DFT results

rhombohedral AgCu3O2 in R-3m, no. 166 was studied in LDA (remark: doubtful: the cell and its end members may not have kept one structure), where its formation energy referenced to the Pn-3m phases of Cu2O and Ag2O equals -31.89 meV/atom.